{"compound": "CuTe2Cl", "space_group": "P2_12_12", "method": "DFT-HSE06", "calculated smallest valence-to-conduction band separation at the same k-point [eV]": 1.72}
{"compound": "Gd3Pt2AuBi3", "space_group": "P3m1", "method": "DFT-r2SCAN", "maximum local moment m_max [μB]": 7.06, "magnetisation μ0M [T]": 0.34, "Fermi-level spin polarization magnitude [%]": 4}
{"compound": "MgCdFe2S5", "space_group": "P3m1", "method": "DFT-r2SCAN", "maximum local moment m_max [μB]": 3.47, "magnetisation μ0M [T]": 0.00, "min(E_non-FM) − EFM [meV per magnetic atom]": -340}
{"compound": "Mn2Fe6O11", "space_group": "P1", "method": "r²SCAN+U", "crystallographic density Dx [g/cc]": 5.02, "decomposition energy ΔEd (compound minus competing phases) [meV/atom]": 110}
{"compound": "Mn3Fe3GeP2", "space_group": "P-62m", "method": "DFT-PBE", "maximum local moment m_max [μB]": 2.88, "magnetisation μ0M [T]": 0.32, "Fermi-level spin polarization magnitude [%]": 6, "min(E_non-FM) − EFM [meV per magnetic atom]": -7}
{"compound": "Na3AuPb4", "space_group": "Pmmn", "method": "DFT-HSE06", "calculated bandgap energy [eV]": 0.00}
{"compound": "nadorite (PbSbO2Cl)", "method": "DFT-HSE06", "K_HSE06 [GPa]": 52, "shear modulus (HSE06) [GPa]": 25, "E (HSE06) [GPa]": 65}
{"compound": "quartz-type BAsO4", "space_group": "P3_121", "method": "DFT-PBE", "enthalpy of formation [eV per atom]": -1.62}